Calculated properties

| formula | space group | functional | remark | result |
|---|---|---|---|---|
| Au2GaAsSe4 | I-4 | AM05 | - | E_onset (α = 10 μm⁻¹) 1.011 eV; reflectance (589 nm) 41.08 %; RI at 589 nm 2.868; Im(ñ) at 589 nm 2.124; RI at 193 nm 1.858; Im(ñ) at 193 nm 2.010 |
| foordite (Nb2SnO6) | - | DFT-HSE06 | - | calculated minimum direct energy gap 2.638 eV |
| cerium telluride (Ce3Te4) | I-43d | PBEsol+SOC | - | net magnetization 0.52 μB per atom |
| hafnium titanium platinum antimonide (Hf2Ti4PtSb) | Pm | AM05 | doubtful: it includes the strain energy of another functional's geometry | ΔE_f -0.50 eV atom⁻¹ |
| Mo7Ru | Im-3m | MACE-MPA-0 (machine-learned potential) | - | bulk modulus 292 GPa |
| Sr2YRuO6 | C2/m | DFT-PBEsol | - | theoretical density 5.672 g/cc; nearest-neighbor distance averaged over all atoms 2.086 Å; unit-cell edge length a 9.885 Å; b-axis length 5.737 Å; c-axis length 5.809 Å; conventional-cell β 124.9 ° |
| intermetallic Fe7Ir | I4/mmm | SevenNet-0 (machine-learned potential) | - | bulk modulus 217 GPa |
| NbPtSe3Te | Cm | HSE06+D3(BJ) | doubtful: it includes the strain energy of another functional's geometry | ΔE_f -0.52 eV atom⁻¹ |
| beryllium zinc sulfide (Be4ZnS5) | I-4m2 | DFT-PBEsol | doubtful | electron band mass 0.43 mₑ |
| Ti4Se5S3 | Pm | HSE06+D3(BJ) | - | calculated band gap 0.00 eV |
| platinum indium tin oxide (PtIn2SnO6) | R3 | SevenNet-l3i5 (machine-learned potential) | - | average volume per atom 13.1 A^3/atom |
| Pt6Ag2Zn | Fmmm | DFT-PBEsol | - | electronic density of states near the Fermi level (within about 0.2 eV) 0.937 states/eV per atom |